MnFe₃Al₂ (Cmmm), (110) facet, outermost layer a half-occupied layer of Fe, subsurface Al, Fe and Mn by r2SCAN meta-GGA => surface energy σ 2.20 J/m2
Y₃SbTe₂ (Immm), (010) facet, outermost layer Y₃SbTe₂, subsurface Y₃SbTe₂ by r2SCAN+rVV10 => surface energy σ 0.63 J/m2
K2Na(CO3)(HCO3)·2H2O (Pnma), (011) surface, ending in OH over H by r2SCAN+rVV10 => surface energy σ 0.37 J/m2
Ta₂S (Pbcm), (101) facet, outermost layer S (out of TaS₂), subsurface Ta, Ta, a half-occupied layer of Ta₂S₂, Ta, TaS₂, Ta, Ta, TaS (out of TaS₂) and Ta by r2SCAN meta-GGA => surface energy σ 1.23 J/m2
2-MnP₄, (10-1) facet, outermost layer P, subsurface P and Mn by r2SCAN meta-GGA => surface energy σ 2.33 J/m2
In₆TeO₁₂ (R-3), (0001) facet, outermost layer 3 O, subsurface 3 O and 3 In by r2SCAN meta-GGA => surface energy σ 0.84 J/m2
LaCu (Pnma), (101) facet, outermost layer La, subsurface La and Cu by r2SCAN meta-GGA => surface energy σ 0.91 J/m2
Ca₂BiFeO₆ (C2/m), (111) facet, outermost layer O, subsurface O and O by r2SCAN+U => surface energy σ 1.00 J/m2
Sr₃Pt₂O₆ (C2/c), (010) facet, outermost layer a half-occupied layer of Pt, subsurface PtO₄ by r2SCAN meta-GGA => surface energy σ 1.51 J/m2
Ti₂CN (P4/mmm), (100) facet, outermost layer a half-occupied layer of TiC, subsurface TiN by r2SCAN meta-GGA => surface energy σ 2.42 J/m2
trigonal SrGe₂, (01-11) facet, outermost layer Ge, subsurface Sr by r2SCAN meta-GGA => surface energy σ 0.60 J/m2
Sc₅AsSe₄ (Immm), (105) facet, outermost layer Sc₅AsSe₄, subsurface Sc₅AsSe₄ by r2SCAN meta-GGA => surface energy σ 0.53 J/m2